Computed values

* MnFe3Co4 in Cm, #8, +0.8% (001) biaxial strain: DFT (PBEsol) spin polarization near the Fermi level -30.83 %, max. atomic spin moment ms 2.630 μ_B, strain energy per atom 1.470 meV per atom, average of the two in-plane principal stresses (tension taken as positive) 2.877 GPa
* VS2, freestanding sheet: r2SCAN meta-GGA spin polarization near the Fermi level -11.66 %
* Li8VO6 in R-3, #148, +2.25% (0001) biaxial strain: DFT (PBE) (remark: doubtful) spin polarization near the Fermi level 99.67 %
* Fe2Pt3Ni3 in Pmm2, #25, +2.4% (001) biaxial strain: DFT (PBEsol) spin polarization near the Fermi level -53.92 %, max. atomic spin moment ms 3.097 μ_B, strain energy per atom 15.62 meV per atom, average of the two in-plane principal stresses (tension taken as positive) 8.756 GPa
* Co4FePt3 in I4/mmm, #139, +1% (001) biaxial strain: DFT (PBEsol) (remark: doubtful) spin polarization near the Fermi level -70.31 %, strain energy per atom 2.366 meV per atom
* Fe4Co in Fmmm, +1.5% uniaxial strain along [100]: DFT (PBEsol) spin polarization near the Fermi level 6.68 %, max. atomic spin moment ms 2.386 μ_B, strain energy per atom 1.256 meV per atom, uniaxial stress (tension positive) 2.580 GPa
* Fe6CoNi5 in P4/mmm, #123, (001) plane strained biaxially by +3%, remaining dimensions unchanged: DFT (PBEsol) spin polarization near the Fermi level -47.26 %, max. atomic spin moment ms 2.658 μ_B, average of the two in-plane principal stresses (tension taken as positive) 11.89 GPa
* YTi4Cu3O12 in Im-3, #204: DFT (PBE) (remark: doubtful: the average over energy may be far from the value at the Fermi level itself, and can even change the other way) spin polarization near the Fermi level -74.01 %
* Li3Fe3PdO8 in R-3m, #166, +0.8% (0001) biaxial strain: DFT (PBEsol) spin polarization near the Fermi level -11.34 %, max. atomic spin moment ms 3.778 μ_B, strain energy per atom 0.967 meV per atom, average of the two in-plane principal stresses (tension taken as positive) 2.281 GPa
* PrSbTe in P4/nmm, #129: DFT (PBE) spin polarization near the Fermi level 86.34 %, max. atomic spin moment ms 1.919 μ_B
* Ni2In-type Mn2Sn in P63/mmc, #194, uniaxially strained by +1% along [1-100]: DFT (PBE) (remark: doubtful) spin polarization near the Fermi level -5.84 %
* CeHgSn in P63mc, #186: DFT (PBEsol) spin polarization near the Fermi level 66.94 %, max. atomic spin moment ms 0.857 μ_B